Calculated properties

At the r2SCAN level, hexagonal FeTiP (P-62m, hexagonal) shows a D_calc of 5.97 g/cm3, an E_hull (compound itself excluded from the hull) of -98 meV/atom, a cohesive energy of 5.25 eV/atom and a density of states at the Fermi level of 0.42 per eV per atom.

According to r2SCAN+U, monoclinic Cr2O5 (C2/c, monoclinic) has a D_calc of 3.49 g/cm3, an E_hull (compound itself excluded from the hull) of 61 meV/atom and a density of states at the Fermi level of 0.05 per eV per atom.

According to r2SCAN, LiIr2Sb (Fm-3m) has a D_calc of 14.61 g/cm3, an E_hull (compound itself excluded from the hull) of 96 meV/atom, a cohesive energy of 4.86 eV/atom and a density of states at the Fermi level of 0.48 per eV per atom.

According to r2SCAN, rhombohedral LiCuC2N2 (R-3m, rhombohedral) has a D_calc of 2.53 g/cm3, an E_hull (compound itself excluded from the hull) of 264 meV/atom and a cohesive energy of 5.10 eV/atom.